Simulation summary

[a relaxation time of 10 fs in r²SCAN] kesterite-type Cu₂ZnSiTe₄, temperature: 600, doping: 20: doping-optimized n-type power factor at 600 K for a 10 fs scattering time = 15.4 μW/(cm K²), maximum p-type power factor at 600 K (τ = 10 fs) = 43.7 μW/(cm K²)
[a relaxation time of 10 fs in r²SCAN] cubic In₂HfCl₆ (indium hafnium chloride) [Fm3̄m], temperature: 600, doping: 21: doping-optimized n-type power factor at 600 K for a 10 fs scattering time = 45.4 μW/(cm K²), maximum p-type power factor at 600 K (τ = 10 fs) = 29.7 μW/(cm K²)
[a relaxation time of 10 fs in r²SCAN with spin-orbit coupling] orthorhombic Tl₂PdBr₂Cl₂ [Cmmm]: doping-optimized n-type power factor at 600 K for a 10 fs scattering time = 16.0 μW/(cm K²), maximum p-type power factor at 600 K (τ = 10 fs) = 7.8 μW/(cm K²)
[a relaxation time of 10 fs in r²SCAN with spin-orbit coupling] trigonal SrMgAsH [P3m1], temperature: 600, doping: 20: doping-optimized n-type power factor at 600 K for a 10 fs scattering time = 48.2 μW/(cm K²), maximum p-type power factor at 600 K (τ = 10 fs) = 8.5 μW/(cm K²)
[a relaxation time of 10 fs in r²SCAN] rhombohedral LiSbTe₂ [R3̄m], temperature: 600, doping: 19: doping-optimized n-type power factor at 600 K for a 10 fs scattering time = 105.6 μW/(cm K²), maximum p-type power factor at 600 K (τ = 10 fs) = 79.9 μW/(cm K²)
[a relaxation time of 10 fs in PBEsol] rhombohedral K₃Au₃P₂ (potassium gold phosphide) [R3̄m], temperature: 600, doping: 19: doping-optimized n-type power factor at 600 K for a 10 fs scattering time = 50.9 μW/(cm K²), maximum p-type power factor at 600 K (τ = 10 fs) = 52.8 μW/(cm K²)
[a relaxation time of 10 fs in r²SCAN with spin-orbit coupling] tetragonal UO₂Br₂ [I4/mmm], temperature: 600, doping: 20: doping-optimized n-type power factor at 600 K for a 10 fs scattering time = 8.5 μW/(cm K²), maximum p-type power factor at 600 K (τ = 10 fs) = 11.0 μW/(cm K²)
[a relaxation time of 10 fs in r²SCAN with spin-orbit coupling] TiSe3 [Pmmn], temperature: 600, doping: 21: doping-optimized n-type power factor at 600 K for a 10 fs scattering time = 102.3 μW/(cm K²), maximum p-type power factor at 600 K (τ = 10 fs) = 19.3 μW/(cm K²)
[a relaxation time of 10 fs in r²SCAN with spin-orbit coupling] 2H-SnS₂, temperature: 600, doping: 20: doping-optimized n-type power factor at 600 K for a 10 fs scattering time = 54.9 μW/(cm K²), maximum p-type power factor at 600 K (τ = 10 fs) = 91.6 μW/(cm K²)
[a relaxation time of 10 fs in r²SCAN with spin-orbit coupling] LiBeP [P4/nmm], temperature: 600, doping: 20: doping-optimized n-type power factor at 600 K for a 10 fs scattering time = 19.6 μW/(cm K²), maximum p-type power factor at 600 K (τ = 10 fs) = 24.2 μW/(cm K²)
[a relaxation time of 10 fs in r²SCAN with spin-orbit coupling] SrMgSbH [P3m1], temperature: 600, doping: 20: doping-optimized n-type power factor at 600 K for a 10 fs scattering time = 51.6 μW/(cm K²), maximum p-type power factor at 600 K (τ = 10 fs) = 19.4 μW/(cm K²)
[a relaxation time of 10 fs in r²SCAN with spin-orbit coupling] cubic Li₃TlTiSe₄ (lithium thallium titanium selenide) [P4̄3m], temperature: 600, doping: 21: doping-optimized n-type power factor at 600 K for a 10 fs scattering time = 23.2 μW/(cm K²), maximum p-type power factor at 600 K (τ = 10 fs) = 29.2 μW/(cm K²)